DD-PBE0 on HSE06 geometries predicts that fluorine replacing oxygen neighboring fluorine replacing oxygen in monoclinic HfO<sub>2</sub> (#14) (charge -1, spin 1/2, on the O site with 3 Hf at a mean 2.08 Å and the O site with 3 Hf at a mean 2.08 Å, about C1 symmetry, nucleus: Hf with 5 O at 2.05 to 2.60 Å and 1 F at 2.23 Å, with the most spin) (remark: hardly checked against measurements for such a metal; the orbital term is left out, and may be large; the isotropic part lacks core polarization) has an A<sub>iso</sub>(¹⁷⁷Hf) of 136 MHz and an axial part (A∥ − A<sub>iso</sub>)/2 of the ¹⁷⁷Hf hyperfine tensor of -6.36 MHz.
hybrid DFT (HSE06) gives an oxygen divacancy in zircon-type HfSiO<sub>4</sub> (charge +1, spin 1/2, about C2v symmetry, nucleus: Hf with 7 O at 2.03 to 2.25 Å, 3.67 Å from the atom with the most spin, mean of 2 alike) (remark: hardly checked against measurements for such a metal; the orbital term is left out, and may be large; the isotropic part lacks core polarization) an A<sub>iso</sub>(¹⁷⁷Hf) of 36.9 MHz and an axial part (A∥ − A<sub>iso</sub>)/2 of the ¹⁷⁷Hf hyperfine tensor of 4.95 MHz.